crystal & space group & system & experiment & theory & remark & result \\
\hline
Sr2BeN2 & I4/mmm & - & - & PBE0-1/3 & - & computed direct gap E$_{g}$,dir 3.098 eV \\
orthorhombic BeSiN$_{2}$ & - & under 10 GPa pressure & - & HLE17 & - & computed direct gap E$_{g}$,dir 6.536 eV \\
ZnIn$_{2}$SnO$_{6}$ & No. 146 & +2.4% [0001] uniaxial strain & - & hybrid DFT (HSE06) & - & computed direct gap E$_{g}$,dir 2.924 eV \\
zinc-blende InSb & F-43m & +3.6% uniaxial strain along [110] & unstrained InSb (zincblende, F-43m): band gap = 0.18 eV (298 K) & hybrid DFT (HSE06) & doubtful: the gap is so narrow that the bands may be crossed or inverted & computed direct gap E$_{g}$,dir 0.147 eV \\
LiScPtSn & F-43m & +3% biaxial strain in the (001) plane, other dimensions held & - & hybrid DFT (HSE06) & - & computed direct gap E$_{g}$,dir 1.576 eV \\
MgZn$_{5}$O$_{6}$ & No. 164 & +1% strain along [0001], no Poisson relaxation & - & WC & - & computed direct gap E$_{g}$,dir 1.230 eV \\
F & No. 176 & - & - & evGW@r2SCAN & - & computed direct gap E$_{g}$,dir 14.21 eV \\
Sr$_{3}$Ag$_{2}$Mg$_{2}$P$_{4}$ & No. 164 & - & - & CAM-B3LYP & - & computed direct gap E$_{g}$,dir 3.830 eV \\
rocksalt GaN & - & +2% strain along [001], no Poisson relaxation & unstrained GaN (2H, P63mc): band gap = 3.4 eV & GLLB-SC & - & computed direct gap E$_{g}$,dir 2.904 eV \\
AgGa$_{3}$As$_{2}$Se$_{2}$ & No. 115 & same cell size and shape as AgAl$_{3}$As$_{2}$Se$_{2}$ & - & hybrid DFT (HSE06) & - & computed direct gap E$_{g}$,dir 1.004 eV \\
CaBi2O4 & R-3m & on the lattice of SrBi2O4 & - & DD-r2SCANH & - & computed direct gap E$_{g}$,dir 4.360 eV \\
YSc$_{2}$Al$_{3}$N$_{6}$ & No. 156 & - & - & AM05 & doubtful: the gap is so narrow that the bands may be crossed or inverted & computed direct gap E$_{g}$,dir 1.048 eV \\
GeTe$_{2}$ & No. 92 & - & - & DFT (r2SCAN) & - & computed direct gap E$_{g}$,dir 1.206 eV \\
CsKSb$_{2}$SSe$_{3}$ & No. 1 & biaxial ε$_{∥}$ = -2.25%, (001) plane & - & TASK & - & computed direct gap E$_{g}$,dir 2.613 eV \\
Cs$_{2}$Au$_{2}$HfSe$_{3}$S & No. 1 & - & - & OFR2 & - & computed direct gap E$_{g}$,dir 1.472 eV \\
O1-NiO2 & P-3m1 & +2.4% shear strain between [1-100] and [0001] & - & HSE06+D3 & - & computed direct gap E$_{g}$,dir 2.831 eV; strain-induced change in total energy 0.112 meV per atom; shear stress 0.038 GPa \\